Calculated properties

compound & theory & remark & result \\
\hline
WP2 (111) (Cmc2_1)/AlAs (110) (F-43m) & r2SCAN+rVV10 & this method failed a lab check: work of separation & ideal work of separation (W_sep) 1.26 J m⁻² \\
Sn3Y/SiO2 gate stack & r2SCAN & a learned potential made the glass & EWF 3.872 eV; separated-electrode WF 3.867 eV; unrelaxed W_sep 0.374 J m⁻² \\
Sc3Tl/HfSiO4 gate stack & r2SCAN & a learned potential made the glass; this method failed a lab check: effective work function on HfO₂ & EWF 3.629 eV \\
F-43m ZnSe(110) on Ibam SiSe2(010) & r2SCAN+rVV10 with HSE06 band edges & - & VBO (ZnSe relative to SiSe2) 0.13 eV; CBO (ZnSe relative to SiSe2) -0.19 eV \\